compound & system & theory & remark & ¹⁷O quadrupole coupling constant (C_Q) [MHz] & quadrupolar asymmetry \\
\hline
amorphous InGaZnO$_4$ & O atom (bonded to 1 In, 1 Ga and 1 Zn; to 1 In, 1 Ga and 2 Zn without the defect; 3.82 Å from the defect) at interstitial H (charge +1; as a hydroxyl; nearest metals Zn at 2.3 Å, Zn at 2.5 Å, In at 2.5 Å, In at 2.6 Å and In at 2.8 Å) & r2SCAN & such values missed their lab check; a learned potential made the glass & 4.58 & 0.72 \\